DFT results

crystal & space group & functional & result \\
\hline
CsSb2F7 & C2 & DD-r2SCANH with spin-orbit coupling & computed band gap 7.65 eV \\
Rh2IrPt4Cu2 & I4mm & r2SCAN+rVV10 & share of sunlight that a flat surface absorbs 21 %; plasmonic quality −ε1/ε2 at 633 nm 1.01; reflectance at 633 nm 77 %; transmittance of daylight through a film 10 nm thick 16 %; contrast of the reflectance between polarisations at 633 nm 5 points; mean ε2 of the transitions between bands from 800 to 2500 nm 80.6 \\
Zn3Te & Pm-3m & r2SCAN+rVV10 & formation energy 0.30 eV/atom \\
NbS2Br2 & P-1 & r2SCAN+D4 & electron effective mass 1.52 m_e \\